Crystal; Symmetry; System; measured; Method; Remark; Electron affinity χ [eV]
Bi2 Te3; R3m, no. 160; freestanding sheet, number of layers: 2; Bi2 Te3 (R-3m): electron affinity 5.2 eV; HISS; -; 4.45
N2 Se1 Zr2(10-11); P63/mmc, no. 194; 12.2 Å thin film; -; HISS; -; 4.23
In2MnZr2S6; C2/m; (010) surface, 5.4 Å film; -; HSE06; not the ground state; 4.40
SnO; P212121; (010) surface, 13.6 Å film; SnO (P4/nmm): electron affinity 3.8 eV (printed film about 4 nm thick, UPS); sX-LDA; -; 3.70
I3 Nb1 Te1; P2/c, no. 13; freestanding sheet, 1 monolayer; -; LDA; -; 4.68
ordered Mg0.25Zn0.75O; -; film with its surfaces parallel to the (100) planes, thickness ≈ 11 Å, Cd substituted for the outermost Zn; -; HSE12; -; 2.15
O4 Ti1 V1(001); P21/m, no. 11; 17.9 Å thin film; -; HSE06; -; 3.62
Cl3 Cs1 Pd1(010); Ibam, no. 72; 13.6 Å thin film; -; HSE12+SOC; -; 3.32